We ran DFT-r2SCAN on Al₂Mn [P6/mmm] (remark: not the ground state; without LO-TO splitting) and found that its highest zone-center phonon is 403 cm⁻¹. When Ga₂MgSiSb₄ [I4̄2m] is calculated with DFT-PBEsol (remark: doubtful: the gap is so narrow that the bands may be inverted), the hole mass (harmonic mean over directions) is 0.059 m_e.